Simulation summary

InSiTe3 [R-3]; rVV10; mean electron effective mass: 0.07 m_e